Calculated properties

| compound | symmetry | case | method | surface formation energy [J/m^2] |
|---|---|---|---|---|
| BeZn3S4 | Pmn21 | (230) facet | r2SCAN+rVV10 | 0.66 |